1. elementary step HCN* → CN* + H* on the Al/Cu-terminated θ-CuAl$_2$(101) surface: rev-vdW-DF2 (remark: this method missed its lab check; a much lower path may exist) barrier height from the adsorbed reactant to the transition state 1.47 eV, transition-state energy referenced to the vapour-phase reactant -0.03 eV
2. reaction Co(CO)$_3$(NO)* → Co(CO)$_2$(NO)* + CO* on Si-terminated CoSi$_2$(111) precovered with 3.6 CO per nm², slab cell with a surface area of 1.12 nm²: rev-vdW-DF2 (remark: this method missed its lab check on clean surfaces' barriers) barrier height from the adsorbed reactant to the transition state 0.49 eV
3. surface reaction Al(Me-amd)(CH$_3$)$_2$* ⟶ Al(CH$_3$)$_2$* + Me-amd* on an Al-terminated NiAl(100) slab, Me-amd: N,N'-dimethylacetamidinate: r2SCAN+rVV10//rev-vdW-DF2 (remark: the same calculation in rev-vdW-DF2 missed its lab check; the barrier may be far too high, as the path may not begin at the reactant's lowest pose) barrier height from the adsorbed reactant to the transition state 0.88 eV, transition-state energy referenced to the vapour-phase reactant -2.46 eV
4. HI* → H* + I* on Si-terminated NbSi$_2$(10-12) with 7.8 F/nm² precoverage, slab cell with a surface area of 1.53 nm²: rev-vdW-DF2 (remark: this method missed its lab check on clean surfaces' barriers; the surface itself rearranges; the layer rearranges into a lower form than its reference; the layer has a lower arrangement that the search missed; the barrier may be too high, as the path starts above the reactants' lowest state; counts from the reactant's rearranged layer; the top may be too high, as its layer is in a higher form than the reactant's) barrier height from the adsorbed reactant to the transition state 0.77 eV
5. the reaction COOH* → CO2* + H* on Rh(100): optB88-vdW//rev-vdW-DF2 (remark: the same calculation in rev-vdW-DF2 missed its lab check) barrier height from the adsorbed reactant to the transition state 1.02 eV
6. reaction N2H4* → 2 NH2* on Ru(0001) precovered with 3.1 Me-amd per nm², 1.59 nm² cell, Me-amd: N,N'-dimethylacetamidinate: optB88-vdW//rev-vdW-DF2 (remark: the same calculation in rev-vdW-DF2 missed its lab check on clean surfaces' barriers) barrier height from the adsorbed reactant to the transition state 0.50 eV, reverse barrier referenced to the products adsorbed separately 2.60 eV
7. the reaction SiFI2* → SiFI* + I* on Si-terminated ZrSi2(021) (axes c < a < b): optB88-vdW//rev-vdW-DF2 (remark: the same calculation in rev-vdW-DF2 missed its lab check) barrier height from the adsorbed reactant to the transition state 0.25 eV
8. the reaction Ni(CH2CHCH2)2* → Ni(CH2CHCH2)(CH2CCH2)* + H* on Si-terminated NiSi2(111) precovered with 15.6 Ni per nm², 1.15 nm² cell: rev-vdW-DF2 (remark: this method missed its lab check on clean surfaces' barriers; an adsorbed state may be short-lived) barrier height from the adsorbed reactant to the transition state 0.87 eV
9. reaction Mo(CH3C(CH2)(CH3)N)((CH3)3CN)* → Mo((CH3)3CN)* + CH3C(CH2)(CH3)N* on Si-terminated Mo5Si3(110): r2SCAN+rVV10//rev-vdW-DF2 (remark: the same calculation in rev-vdW-DF2 missed its lab check) barrier height from the adsorbed reactant to the transition state 1.32 eV
10. the reaction SiIOCH(CH2N(CH3)2)(CH3)* → SiOCH(CH2N(CH3)2)(CH3)* + I* on Ni/Si-terminated NiSi(010) (axes b < a < c): optB88-vdW//rev-vdW-DF2 (remark: the same calculation in rev-vdW-DF2 missed its lab check) barrier height from the adsorbed reactant to the transition state 0.24 eV
11. reaction Hf(HCl)Cp2(NH)Cl* → HfCp2(NH)Cl* + HCl* on Hf/N-terminated HfN(100): RPBE//rev-vdW-DF2 (remark: an adsorbate's ring lies on the surface, and has nearly left its metal; the barrier may be far too high, as the path may not begin at the reactant's lowest pose; a reactant or product has no intact minimum) barrier height from the adsorbed reactant to the transition state 0.61 eV
12. CH$_3$CC* → CH$_2$CC* + H* on D0₂₃-ZrAl$_3$(110), Al-terminated: optB88-vdW//rev-vdW-DF2 (remark: the same calculation in rev-vdW-DF2 missed its lab check) barrier height from the adsorbed reactant to the transition state 1.16 eV